[LAK with a full core hole on r²SCAN geometries] amorphous InGaZnO4, O atom (neighbours Ga at 1.86 Å (which has 5 O), Zn at 2.13 Å (5 O), In at 2.23 Å (6 O), In at 2.34 Å (6 O)), defect-free, melt-quenched sample 6, broadened by 1 eV, energy scale aligned to the experimental peak of ZnO (remark: not checked against measurements; a learned potential made the glass): oxygen K-edge photoabsorption cross section at peak 1 of 3 = 1.29 Mb, O K-edge XANES peak height (absolute cross section, 2nd of 3 peaks) = 0.51 Mb, O K-edge XANES peak cross-section (peak 3 of 3) = 0.46 Mb